DFT results

A15 V3Ge (Pm-3n), Na substituting for Ge, 1 in 8 by r2SCAN meta-GGA -> lattice constant a 4.762 Å, mean distance from the doped site to its 12 nearest neighbours 2.770 Å, change in volume per atom 1.661 %
Ga2AlN3 (P3m1) by r2SCAN meta-GGA -> lattice constant a 3.160 Å, lattice constant c 15.39 Å
RbGdTe$_{4}$ (P4/nbm, tetragonal), Bi incorporated on the Te sublattice (BiTe), 1 in every 16 substituted by DFT (PBEsol) -> lattice constant a 6.706 Å, lattice constant c 9.262 Å, mean distance from the doped site to its 3 nearest neighbours 3.207 Å, change in volume per atom 0.400 %
In$_{6}$NP$_{3}$As$_{2}$ (Cm, monoclinic), Ga incorporated on the In sublattice (GaIn) (site 4 of 6), with 8.33% gallium by DFT (PBEsol) -> lattice constant a 15.17 Å, lattice constant b 4.061 Å, lattice constant c 9.675 Å, mean distance from the doped site to its 4 nearest neighbours 2.284 Å, change in volume per atom -1.885 %
Mg$_{2}$Cu$_{3}$Zn (P6$_{3}$/mmc, hexagonal) by r2SCAN meta-GGA -> lattice constant a 4.999 Å, lattice constant c 7.967 Å
AgCuGa$_{2}$Se$_{2}$Te$_{2}$ (C2, monoclinic), I incorporated on the Te sublattice (ITe), 1 in every 10 substituted by r2SCAN meta-GGA -> lattice constant a 8.434 Å, lattice constant b 11.73 Å, lattice constant c 5.962 Å, mean distance from the doped site to its 4 nearest neighbours 2.849 Å, change in volume per atom 1.296 %
Hf2TiCN2 (P-3m1) by r2SCAN meta-GGA -> lattice constant a 3.174 Å, lattice constant c 7.697 Å
Zr$_{4}$ZnN$_{3}$ (P6$_{3}$/mmc, hexagonal), Ni incorporated on the Zn sublattice (NiZn), 1 in every 6 substituted by r2SCAN meta-GGA -> lattice constant a 3.256 Å, lattice constant c 24.43 Å, mean distance from the doped site to its 12 nearest neighbours 3.051 Å, change in volume per atom -0.738 %
BaSrMgPd (R3m, rhombohedral) by r2SCAN meta-GGA -> lattice constant a 4.621 Å, lattice constant c 25.12 Å
Sc3Ir2Co (P-3m1), Zr substituting for Sc (next to 1 Co and 7 Ir), 5.56% Zr by DFT (PBEsol) -> lattice constant a 4.479 Å, lattice constant c 10.95 Å, mean distance from the doped site to its 8 nearest neighbours 2.736 Å, change in volume per atom 0.640 %
TaW$_{3}$S$_{3}$Se$_{5}$ (P3m1, trigonal) by r2SCAN+D3(BJ) -> lattice constant a 3.286 Å, lattice constant c 25.52 Å
Ca2CrSbO6 (P21/c) by r2SCAN meta-GGA -> lattice constant a 5.402 Å, lattice constant b 5.515 Å, lattice constant c 9.380 Å, density 5.072 g/cm³, mean distance to the nearest neighbour 2.051 Å, β of the conventional cell 124.9 °
B20 NiSi (P2$_{1}$3, cubic) by r2SCAN meta-GGA -> lattice constant a 4.464 Å
ordered In$_{0.4}$Al$_{0.6}$P (Cm, monoclinic) by r2SCAN meta-GGA -> lattice constant a 13.20 Å, lattice constant b 3.985 Å, lattice constant c 9.773 Å
MgCd3SeTe3 (Cm) by r2SCAN meta-GGA -> lattice constant a 16.81 Å, lattice constant b 4.552 Å, lattice constant c 7.854 Å, density 5.146 g/cm³, mean distance to the nearest neighbour 2.731 Å, mean distance from Cd to its 4 nearest neighbours 2.790 Å
MnCo6P4 (P-6m2), Ni substituting for Co (11-fold site), 8.33% Ni by DFT (PBEsol) -> lattice constant a 6.461 Å, lattice constant c 3.279 Å, mean distance from the doped site to its 11 nearest neighbours 2.442 Å, change in volume per atom 0.280 %
Sc$_{2}$Co$_{2}$Si (Immm, orthorhombic) by r2SCAN meta-GGA -> lattice constant a 3.756 Å, lattice constant b 5.099 Å, lattice constant c 7.827 Å, density 5.226 g/cm³, mean distance to the nearest neighbour 2.466 Å, shortest distance between two atoms 2.309 Å
Cd$_{3}$ZnSe$_{2}$Te$_{2}$ (R3m, rhombohedral), S incorporated on the Se sublattice (SSe) (site 1 of 2), 1 in every 8 substituted by r2SCAN meta-GGA -> lattice constant a 4.396 Å, lattice constant c 43.14 Å, mean distance from the doped site to its 4 nearest neighbours 2.584 Å, change in volume per atom -0.774 %
Ti$_{3}$MoRh$_{2}$ (P4/mmm, tetragonal), Zr incorporated on the Ti sublattice (ZrTi) (8-fold site), 1 in every 12 substituted by DFT (PBEsol) -> lattice constant a 3.119 Å, lattice constant c 9.227 Å, mean distance from the doped site to its 8 nearest neighbours 2.708 Å, change in volume per atom 1.674 %
UPdAu4 (F-43m) by DFT (PBEsol) -> lattice constant a 7.611 Å, density 17.06 g/cm³, mean distance to the nearest neighbour 2.841 Å, mean distance from Pd to its 16 nearest neighbours 3.190 Å
Cu2HgSiSe4 (Pmn21), Ti substituting for Hg, 1 in 4 by r2SCAN meta-GGA -> lattice constant a 8.038 Å, lattice constant b 6.796 Å, lattice constant c 6.567 Å, mean distance from the doped site to its 4 nearest neighbours 2.606 Å, change in volume per atom -0.479 %
MgNbCo$_{2}$, slab model of the (110) surface, with a thickness of about 11 Å by DFT (PBEsol) -> lattice constant a 4.222 Å, lattice constant b 5.971 Å, mean distance to the nearest neighbour 2.490 Å, height between the outermost atoms 9.194 Å
cubic K$_{3}$Bi (Fm-3m, cubic) by r2SCAN meta-GGA -> lattice constant a 8.607 Å; vs experiment: a = 8.805 Å (BiF3 type, high-temperature phase, above 673 K)
TaRhNi$_{2}$ (P4/mmm, tetragonal) by r2SCAN meta-GGA -> lattice constant a 3.694 Å, lattice constant c 3.773 Å, density 12.94 g/cm³, mean distance to the nearest neighbour 2.612 Å, mean distance from Ta to its 12 nearest neighbours 2.631 Å
Al$_{3}$GaTe$_{2}$Se$_{2}$ (Cm, monoclinic) by HSE06+D3 -> lattice constant a 6.774 Å, lattice constant b 3.914 Å, lattice constant c 17.22 Å, density 4.137 g/cm³, mean distance to the nearest neighbour 2.543 Å, mean distance from Al to its 4 nearest neighbours 2.569 Å
NiCN$_{2}$ (Cmcm, orthorhombic), As incorporated on the N sublattice (AsN), 1 in every 16 substituted by DFT (PBEsol) -> lattice constant a 3.116 Å, lattice constant b 5.360 Å, lattice constant c 9.351 Å, mean distance from the doped site to its nearest neighbour 1.760 Å, change in volume per atom 5.163 %
Ga$_{2}$SSe$_{2}$ (Imm2, orthorhombic) by r2SCAN meta-GGA -> lattice constant a 3.835 Å, lattice constant b 11.40 Å, lattice constant c 5.563 Å
ordered Rb$_{0.5}$K$_{0.5}$Cl (Fm-3m, cubic) by r2SCAN meta-GGA -> lattice constant a 7.715 Å
cassiterite (SnO$_{2}$), Be incorporated on the Sn sublattice (BeSn), 1 in every 8 substituted by r2SCAN meta-GGA -> lattice constant a 4.785 Å, lattice constant c 3.149 Å, mean distance from the doped site to its 6 nearest neighbours 2.135 Å, change in volume per atom -1.057 %
LaIrPdSb$_{2}$ (Cmme, orthorhombic), P incorporated on the Sb sublattice (PSb) (4-fold site), 1 in every 12 substituted by r2SCAN meta-GGA -> lattice constant a 6.521 Å, lattice constant b 6.535 Å, lattice constant c 10.32 Å, mean distance from the doped site to its 4 nearest neighbours 2.421 Å, change in volume per atom -1.836 %
AgCrTiS4 (I212121), Sb substituting for Ti, 1 in 4 by r2SCAN meta-GGA -> lattice constant a 7.375 Å, lattice constant b 7.288 Å, lattice constant c 10.22 Å, mean distance from the doped site to its 6 nearest neighbours 2.609 Å, change in volume per atom 1.875 %
GeSiC$_{3}$ (Imm2, orthorhombic), B incorporated on the C sublattice (BC) (next to 3 C), 1 in every 30 substituted by r2SCAN meta-GGA -> lattice constant a 2.832 Å, lattice constant b 15.99 Å, lattice constant c 4.412 Å, mean distance from the doped site to its 3 nearest neighbours 1.699 Å, change in volume per atom 0.454 %